Simulation summary

Crystal; Symmetry; Case; Functional; Result
TaVSi; Pnma; (001) surface, 11.8 Å film; r²SCAN+SOC; workfunction 4.40 eV
TiHf2NbO8; Cmmm; -; optB88-vdW; "DOS within ~0.4 eV of EF 0.353 states/eV per atom; spin polarization near the Fermi level 47.72 %; max. atomic spin moment ms 0.665 Bohr magnetons"